First-principles data

## rutile MgF$_{2}$(001) slab (space group P4$_{2}$/mnm), 6.0 Å thick layer
HSE06@PBE results
ionization energy: 10.08 eV

## Si2GeSn (space group P3m1), Bi substituting for Sn (site 2 of 2), 1 in 8
DFT-PBE results
lattice constant a: 4.134 Å
lattice constant c: 13.60 Å
mean distance from the doped site to its 4 nearest neighbours: 2.764 Å
change in volume per atom: 1.026 %

## AlCl3 (space group C2/m), sheet, 1 layer
DFT (LDA) results
ionization energy: 7.75 eV

## MnSe2 (space group Pa-3), neutral Mn vacancy, 24-atom cell, Se-rich
PET-OMat-S (machine-learned potential) results
remark: not the ground state
defect formation energy: 0.52 eV

## tetragonal Ta$_{3}$Ga$_{2}$(100) slab (space group P4/mbm), 10.3 Å thick layer
PET-OMAD-S (machine-learned potential) results
surface energy: 2.78 J/m2

## rhombohedral TlBiSe$_{2}$(11-20) slab (space group R-3m), 10.8 Å thick layer
HSE03 results
computed smallest direct gap: 0.603 eV

## vacancy-ordered double perovskite Rb$_{2}$SnBr$_{6}$(111) slab (space group Fm-3m), 18.4 Å thick layer
DFT-PBE results
ionization energy: 6.30 eV

## monoclinic Co$_{4}$SiGe(010) slab (space group P2$_{1}$/m), 5.6 Å thick layer
DFT-PBEsol results
surface energy: 2.41 J/m2

## rhombohedral Cs$_{4}$CdAsP(11-20) slab (space group R3m), 6.2 Å thick layer
DFT (r2SCAN) results
mean distance to the nearest neighbour: 3.058 Å
distance between the film's outermost nuclei: 4.199 Å
shortest distance between two atoms: 2.394 Å

## ScTaGe4 (space group F222)
MACE-MPA-0 (machine-learned potential) results
energy of formation: -0.35 eV/atom

## Sn, (110) film, about 10 Å thick, with In for the outermost Sn
DFT-PBE results
density of states within about 0.2 eV of the Fermi level: 0.542 states/eV per atom

## trigonal Al$_{2}$AsSb (space group P3m1), neutral missing antimony atom (V$_\text{Sb}$), calculated in a cell of 36 atoms
DFT-PBE results
remark: doubtful
net spin moment of the cell: 0.375 μB
largest spin moment on one atom: 0.077 μB

## MgCl2, sheet
DFT-PBEsol results
mean in-plane Young's modulus of the sheet: 37.83 N/m

## MnCoNi6 (space group P4/mmm)
LDA (VWN) results
density of states within about 0.4 eV of the Fermi level: 1.292 states/eV per atom
spin polarisation near the Fermi level: -36.89 %
largest spin moment on one atom: 3.026 μB

## AlB2-type ZrB$_{2}$(11-20) slab (space group P6/mmm), 6.3 Å thick layer
SevenNet-l3i5 (machine-learned potential) results
surface energy: 2.42 J/m2

## triclinic Mg$_{2}$GaAl$_{3}$O$_{8}$ (space group P1), neutral missing magnesium atom (V$_\text{Mg}$) (site 2 of 2), calculated in a cell of 28 atoms
r²SCAN+D4 results
computed widest gap near the Fermi level: 3.291 eV
computed gap between filled and empty levels: 0.310 eV